a-InGaZnO4 (cooling rate 3 K/ps), H atom (neighbours Zn at 1.65 Å (which has 3 O), Zn at 1.75 Å (5 O); nearest O at 2.69 and 2.70 Å) at an O vacancy holding two H (charge 0; as two H on metals; the missing O was bonded to 1 In, 1 Ga and 1 Zn; nearest metals Zn at 2.1 Å, In at 2.1 Å, Zn at 2.7 Å, Ga at 3.0 Å and Ga at 3.1 Å) by HSE06 on r2SCAN geometries (remark: such values missed their lab check, which had only other elements; a learned potential made the glass) => C_Q(²H) -0.042 MHz, EFG tensor asymmetry 0.76